ωB97X-D3(BJ) run on gas-phase conversion of Ta(CH3)3Cl2 to Ta(NH2NH)(CH3)2Cl2 via protonolysis by N2H4 with release of CH4 finished: newly formed Ta–N bond distance in product 1 = 1.96 angstrom, MBO(Ta–N) for the new bond in the first product = 1.51, Hirshfeld partial charge on the Ta atom of the first product = 0.62 e, H–C internuclear separation for the new bond in the second-listed product = 1.10 angstrom, Mayer bond order between the newly bonded H and C atoms in the second product = 1.00
r2SCAN+rVV10 run on B1 MgO in which 2 Mg atoms are replaced by Al and 2 more by Li, in 16 formula units, lowest arrangement found, stress-free, space group P4/mmm (remark: not checked against measurements) finished: effective co-ordination number of lithium = 5.6, maximum Li displacement from the ideal position = 0.00 angstrom, average length of the bonds to aluminum = 1.941 angstrom, shortest bond distance involving aluminum = 1.906 angstrom, effective co-ordination number of aluminum = 5.7, maximum Al displacement from the ideal position = 0.00 angstrom
rev-vdW-DF2//r2SCAN+rVV10 run on Ge(111) covered by 1 ML H (one per top Ge atom), etch step (*Ge)SiH3 + H(g) → *Ge• + SiH4(g) (H• breaking the last Si-Ge back bond, from the Si side), 1.25 nm² cell (remark: r2SCAN+rVV10 missed its lab check on barriers; no saddle was found; semilocal DFT tends to lower or remove radicals' barriers) finished: overall barrier height with desorption, max(E_j − E_i) for state j after state i = 0.18 eV
PBEsol run on tetragonal (P42/nmc) phase of HfO2 doped with Ba on 6.25% of cation sites, with 3.12% of the O sites vacant for charge compensation, clamped to the polar phase's (111) plane at +2% biaxial strain, in its own lowest orientation, one quasi-random Hf30Ba2O62 cell (remark: not checked against measurements; the tetragonal cell is distorted, and is tetragonal only on average) finished: orientationally averaged ε_∞ = 5.02
HSE06 on r2SCAN geometries run on Sn-substituted diamond (Fd-3m, Sn/(Sn+C) = 0.781%, Sn content 1.4×10²¹ cm⁻³), periodic array of neutral dopants, at the undoped r2SCAN lattice, no spin-orbit coupling (remark: not checked against measurements) finished: host-band free-carrier count per dopant = 0.00, theoretical forbidden energy gap of the dopant-free host = 5.295 eV, theoretical gap between occupied and unoccupied bands of the doped supercell at the sampled k-points = 4.842 eV
RPBE//rev-vdW-DF2 run on HCl* to Cl* + H* step over Si-terminated Mo3Si(110) pre-covered by N at 11.8 per nm², 1.35 nm² cell (remark: not checked against measurements; the surface itself rearranges; the layer rearranges into a lower form than its reference; an adsorbed state may be short-lived; the layer rearranges into a higher form than its reference, and a lower one may exist; the layer has a lower arrangement that the search missed; may include a further rebuilding of the surface) finished: reaction energy E_rxn, non-interacting separate adsorbates = -2.55 eV
r2SCAN run on Mo [Im-3m], ordered substitutional alloy with V occupying 1/16 of the Mo sites, neutral Mo15V cell of symmetry Pm-3m, in tension along [100], other stresses relaxed finished: interatomic distance for the most elongated Mo–Mo neighbor pair under 12.5% tensile strain = 3.588 angstrom, interatomic distance for the most elongated Mo–Mo neighbor pair under 15% tensile strain = 3.707 angstrom, interatomic distance for the most elongated Mo–Mo neighbor pair under 17.5% tensile strain = 3.850 angstrom
HSE06 on r2SCAN geometries run on interstitially incorporated Ir in amorphous ZrO2, charge 0, mean over cells (remark: not checked against measurements; a learned potential made the glass; a lower path may be missing) finished: diffusion barrier for 10 Å of travel starting at the global-minimum site = 2.64 eV